DFT results

Within r²SCAN, MgPd$_{14}$Sb (P4/mmm, #123) is found to have an avg. Bader charge (Mg) of 1.62 e, an avg. Bader charge (Pd) of -0.17 e and an avg. Bader charge (Sb) of 0.74 e.
La$_6$Bi$_3$TeSe$_2$ (C2/m, #12) was studied in r²SCAN+rVV10, where its avg. Bader charge (La) equals 1.54 e, its avg. Bader charge (Bi) equals -1.61 e, its avg. Bader charge (Te) equals -1.41 e and its avg. Bader charge (Se) equals -1.50 e.